Simulation summary

Lu2HfH2O4 (P-3m1) by r2SCAN meta-GGA → E_form -2.85 eV atom⁻¹
Cs3BO3 (Cmcm) by GGA-PBE → E_form -1.87 eV atom⁻¹
orthorhombic Ba₂YInO₅ (Ima2) by r2SCAN meta-GGA → E_form -2.86 eV atom⁻¹
orthorhombic Co₇Pt (Fmm2) by r2SCAN meta-GGA → E_form -0.01 eV atom⁻¹
hexagonal Ba₃La₂As₄ (P6₃/mcm) by r2SCAN meta-GGA → E_form -1.16 eV atom⁻¹
tetragonal Pm₂AsS (I4₁/amd) by r²SCAN+rVV10 → E_form -2.13 eV atom⁻¹
monoclinic BaMn₂H₂ (C2/m) by r2SCAN meta-GGA → E_form 0.10 eV atom⁻¹
rhombohedral Na₂Ga₂As₂O (R3m) by r2SCAN meta-GGA → E_form -0.96 eV atom⁻¹
monoclinic LiRhF₄ (P2₁/c) by r²SCAN+rVV10 → E_form -2.29 eV atom⁻¹
orthorhombic RhO(OH) (Pca2₁) by r²SCAN+D4 → E_form -1.04 eV atom⁻¹
orthorhombic MnZnGe₂As₄ (P222₁) by r2SCAN meta-GGA → E_form -0.20 eV atom⁻¹
K3InF6 (P21/c) by GGA-PBE → E_form -2.74 eV atom⁻¹
CaPb2TeO6 (P21/c) by GGA-PBE → E_form -1.53 eV atom⁻¹
orthorhombic Tl₂Cu₂SnS₄ (C222) by HSEsol → E_form -0.32 eV atom⁻¹
orthorhombic Hf₃Fe₄Ge₄ (Immm) by r2SCAN meta-GGA → E_form -0.41 eV atom⁻¹
tetragonal LaRuAsO (P4/nmm) by GGA-PBE → E_form -1.90 eV atom⁻¹